{"compound": "cluster of 2 rhodium atoms on hydroxylated monoclinic HfO2(-111) with terminal and bridging OH densities of 2.3 and 2.3 per nm²", "system": "lowest-energy non-flat-lying structure", "method": "r2SCAN+rVV10", "shortest Rh-Rh distance within the cluster [Å]": 2.41, "shortest distance to a surface O atom [Å]": 2.06, "net Bader charge on the cluster [e]": 0.03, "net Hirshfeld spin moment on the cluster [μB]": 2.0, "adhesion energy against the free cluster frozen in this shape (positive if bound) [eV]": 2.61}